PdCoNi6 in R-3m, rhombohedral by vdW-DF-C09 -> net magnetic moment 0.69 μB per atom
cubic NbC, under 4.5 GPa pressure by MEAM (force field) (remark: without LO-TO splitting) -> highest zone-center phonon frequency 533 cm⁻¹ [expt.: NbC (Fm-3m) at ambient pressure: zone-centre TO phonon 567 cm⁻¹ (zone-centre optical mode, TO and LO not distinguished)]
KLaSn2O6 in P4/mmm, +2% biaxial strain in the (110) plane, other dimensions held by PBEsol+SOC -> mean electron effective mass 0.18 electron masses
Sb3As5O12 in P1 by LDA -> theoretical band gap 3.06 eV
ordered GaSe0.5S0.5 in P63mc, hexagonal, [1-100] axis strained uniaxially by -2% by mBJ -> mean electron effective mass 0.53 electron masses
ordered Ge2.5Si0.5N4 in R-3m, rhombohedral by PBE (remark: doubtful: the result may have an error that comes from the set-up or the analysis) -> mean electron effective mass 0.32 electron masses
Ru2Co4InAl in R-3m by MACE-MPA-0 (machine-learned potential) -> lowest optical phonon at the zone centre (negative if imaginary) 76.19 cm⁻¹
Ba2HfO4 in I4/mmm, tetragonal by r²SCAN -> theoretical band gap 3.85 eV
TiPtS2Se2 in P-3m1, on the lattice of SnPtS2Se2 by PBE+D3(BJ) -> mean distance to the nearest neighbour 2.510 Å, mean distance from the Ti site to its 6 nearest neighbours 2.594 Å
Ba2ZrSnO6 in P4/mmm, tetragonal by PW91 -> volume 15.0 Å³ per atom
CdCl2, sheet by PBEsol -> electron affinity 3.90 eV
MnFePd6 in Fm-3m, cubic, under biaxial strain of +1.5% in the (001) plane by PBEsol -> net magnetic moment 1.12 μB per atom
Pb3CdSe2Te2 in R3m by GFN1-xTB (tight binding) -> volume 27.6 Å³ per atom
W2Ir3Cu3 in P-4m2, tetragonal, under 15 GPa pressure by PBEsol -> lattice constant a 3.704 Å, lattice constant c 7.546 Å, density 18.20 g/cm³, mean distance to the nearest neighbour 2.596 Å, mean distance from the W site to its 12 nearest neighbours 2.636 Å
CaPd2As2 in I4/mmm, -4.5% biaxial strain in the (001) plane by LDA -> density of states within about 0.2 eV of the Fermi level 0.462 states/eV per atom, mean in-plane stress, positive in tension -5.167 GPa
ordered Ta0.5Nb0.5Ru in P4mm, tetragonal, under 2 GPa pressure by PBEsol (remark: doubtful: the average over energy may be far from the value at the Fermi level itself, and can even change the other way) -> density of states within about 0.4 eV of the Fermi level 0.855 states/eV per atom
VAsCl in P3m1, trigonal by PBE+D3(BJ) -> volume 17.4 Å³ per atom
In2NSb in R3m by PBE+D3 -> formation energy 0.27 eV per atom
TiMo2NbS8 in P3m1, trigonal, under biaxial strain of +2% in the (0001) plane by r2SCAN+rVV10 -> theoretical band gap 0.00 eV
ordered NbMoS1.5Se2.5 in P3m1, trigonal by PBEsol -> theoretical band gap 0.00 eV
CdMg3S2Se2 in Cmm2, +0.75% biaxial strain in the (001) plane by HSE06@PBE -> theoretical band gap 3.14 eV
Al7Ge2Si7 in P3m1 by r²SCAN -> density of states within about 0.4 eV of the Fermi level 0.294 states/eV per atom
NiZnSn8 in C222, orthorhombic, under biaxial strain of +1.5% in the (100) plane by r²SCAN -> theoretical band gap 0.00 eV
Hf3SnS8 in P-4m2, tetragonal by rev-vdW-DF2 -> volume 21.1 Å³ per atom